Within r2SCAN+rVV10, one zirconium atom on free-standing graphene with a single carbon vacancy whose 3 rim atoms are replaced by nitrogen (where it lands) (remark: the spin state depends on the k-mesh) is found to have a Hirshfeld moment of Zr of 0.62 μB and a net spin moment of 1 μB.